First-principles data

According to transition-state theory on ωB97M-V//r2SCAN+rVV10, HfCl4 adsorbed on a full inhibitor layer of butylamine (bound by BuNH2 + OH* → C4H10N* + H2O; 4.2 per nm²) on amorphous HfO2 with 6.7 OH per nm² (1.19 nm² cell, gas at 10 Pa) (remark: not checked against measurements; it binds more strongly between the inhibitors; one patch of a glass that a learned potential made; rates may be too high at low temperature; with estimated vibrations) has a log10 θeq of the intact molecule at 250 °C, neglecting reactions of -4.7.
According to r2SCAN+rVV10, the reaction HfCl4 → HfCl4* (between the inhibitors) at a full inhibitor layer of phenylphosphonic acid (bound by PhPO3H2 → PC6H6O3* + ½ H2; 4.7 per nm²), less one molecule per cell, on clean Cu(111) (slab cell with a surface area of 1.48 nm²) (remark: not checked against measurements; the inhibitors move aside, over an unknown barrier) has a reaction energy before product desorption, relative to the separated reactants of -2.24 eV.
At the transition-state theory on ωB97M-V//r2SCAN+rVV10 level, the reaction OH* + Si(OH)(OtBu)3 → C12H27O4Si* + H2O (Si(OH)(OtBu)3 = tris(tert-butoxy)(hydroxy)silane) at a full inhibitor layer of (dimethylamino)trimethylsilane (bound by SiMe3(NMe2) + H* → SiC3H9* + C2H7N; 2.8 per nm²), less one molecule per cell, on amorphous SiO2 with 4.1 OH per nm² (1.45 nm² cell, gas at 10 Pa) (remark: not checked against measurements; one patch of a glass that a learned potential made; the slab has a lower form; with estimated vibrations) shows a log₁₀ of the net reaction rate per surface site (s⁻¹) at 150 °C, side reactions ignored of -9.4, a log₁₀ of the net reaction rate per surface site (s⁻¹) at 250 °C, side reactions ignored of -8.2 and a log₁₀ of the net reaction rate per surface site (s⁻¹) at 350 °C, side reactions ignored of -7.4.
According to transition-state theory on rev-vdW-DF2//r2SCAN+rVV10, MoCl5 adsorbed on a full inhibitor layer of ethanethiol (bound by EtSH → C2H5S* + ½ H2; 5.0 per nm²), less one molecule per cell, on bare TiN(100) surface (supercell area 1.78 nm², p_gas = 10 Pa) (remark: not checked against measurements; with estimated vibrations) has a log10 θeq of the intact molecule at 400 °C, neglecting reactions of 0.0.
At the transition-state theory on r2SCAN+rVV10 level, the reaction CoCp2 → C10H9Co* + H* (by C-H scission; CoCp2 = bis(cyclopentadienyl)cobalt) at a full inhibitor layer of butanethiol (bound by BuSH → C4H9S* + ½ H2; 5.7 per nm²) on clean Ru(0001) (supercell area 1.57 nm², p_gas = 10 Pa) (remark: not checked against measurements; a structure isn't fully relaxed; from a constrained structure, not a true saddle; the final products' energy is unknown; the inhibitors move aside, over an unknown barrier; with estimated vibrations) shows a log₁₀ of the net reaction rate per surface site (s⁻¹) at 150 °C, side reactions ignored of -49.7, a log₁₀ of the net reaction rate per surface site (s⁻¹) at 250 °C, side reactions ignored of -40.3 and a log₁₀ of the net reaction rate per surface site (s⁻¹) at 350 °C, side reactions ignored of -34.0.
At the transition-state theory on r2SCAN+rVV10 level, the reaction Hf(NMe2)4 → C8H23HfN4* + H* (by C-H scission; Hf(NMe2)4 = tetrakis(dimethylamido)hafnium) at a full inhibitor layer of pinacolborane (bound by HBpin → BC6H12O2* + ½ H2; 2.7 per nm²) on clean W(110) (supercell area 1.48 nm², p_gas = 10 Pa) (remark: not checked against measurements; a product has no bond to the surface, and might desorb; assumes that the H is carried off; with estimated vibrations) shows a log₁₀ of the net reaction rate per surface site (s⁻¹) at 150 °C, side reactions ignored of -23.8, a log₁₀ of the net reaction rate per surface site (s⁻¹) at 250 °C, side reactions ignored of -20.5 and a log₁₀ of the net reaction rate per surface site (s⁻¹) at 350 °C, side reactions ignored of -18.3.